[r²SCAN] TiCu2Cs2Se4 (P4_2/mcm), V_Se^{0} defect, Se-rich regime: energy of formation = 4.0 eV
[r²SCAN] orthorhombic GaNdO3, V_O^{0} defect, O-rich regime: energy of formation = 5.8 eV
[r²SCAN] ZnBaO2 (P3_121), V_Zn^{0} defect, Zn-rich regime: energy of formation = 5.2 eV
[r²SCAN] Be2SiO4 (P2_1/c), V_Si^{0} defect, Si-rich regime: energy of formation = 14.4 eV
[r2SCAN+U] MnY2KO5 (Immm), V_O^{0} defect, O-rich regime: energy of formation = 3.6 eV
[r²SCAN] ZrMgTeO6 (P321), V_O^{0} defect, O-rich regime: energy of formation = 3.4 eV
[r2SCAN+rVV10] Ca2ZnN2 (I4/mmm), neutral N vacancy, N-rich: energy of formation = 2.1 eV